* Ru(CO)2 adsorbed on Ru(0001) precovered with 9.8 O per nm², 1.02 nm² cell: rev-vdW-DF2 (remark: this method missed its lab check on clean surfaces; a ligand is bound by another atom than usual) change in adsorption energy from the clean surface (positive if weaker) 1.08 eV